At the ωB97M-V//ωB97X-D3(BJ) level, the gas-phase dissociative electron attachment e⁻ + Ru(acac)(cod) → Ru(cod)⁻ + acac (acac: acetylacetonato, cod: 1,5-cyclooctadiene) (remark: not checked against measurements) shows a thermochemical threshold E_th(0 K) of 4.23 eV.
According to r²SCAN-D4//ωB97X-D3(BJ), dissociative ionization of gaseous SiCl2(OH)2 by electron impact to give SiCl2(OH) + OH⁺ + 2 e⁻ (remark: not checked against measurements) has a thermochemical threshold E_th(0 K) of 18.40 eV.
According to r²SCAN-D4//ωB97X-D3(BJ), the gas-phase dissociative ionization e⁻ + WCp → W⁺ + Cp + 2 e⁻ (remark: not checked against measurements; a ground state's spin is unsure; a structure keeps a stray imaginary mode) has a thermochemical threshold E_th(0 K) of 11.10 eV.
At the PBE0-D3(BJ)//ωB97X-D3(BJ) level, the gas-phase dissociative ionization e⁻ + YH(vinyl)2 → YH(vinyl) + C2H3⁺ + 2 e⁻ (remark: not checked against measurements) shows a thermochemical threshold E_th(0 K) of 12.10 eV.
According to B2GP-PLYP-D3(BJ)//ωB97X-D3(BJ), the gas-phase dissociative electron attachment e⁻ + SiPh(OMe)3 → Si(OMe)3⁻ + Ph (remark: not checked against measurements) has a thermochemical threshold E_th(0 K) of 3.32 eV.
According to B2GP-PLYP-D3(BJ)//ωB97X-D3(BJ), the gas-phase dissociative ionization e⁻ + BF3(OMe2) → BF2(OMe2) + F⁺ + 2 e⁻ (remark: not checked against measurements) has a thermochemical threshold E_th(0 K) of 24.73 eV.
According to r²SCAN-D4//ωB97X-D3(BJ), the gas-phase dissociative ionization e⁻ + SiMe3(OtBu) → SiMe3 + OtBu⁺ (rearranged) + 2 e⁻ (remark: not checked against measurements) has a thermochemical threshold E_th(0 K) of 10.66 eV.
At the PBE0-D3(BJ)//ωB97X-D3(BJ) level, the gas-phase dissociative ionization e⁻ + Mo(EtCp)2H → Mo(EtCp)2⁺ + H + 2 e⁻ (remark: not checked against measurements) shows a thermochemical threshold E_th(0 K) of 8.17 eV.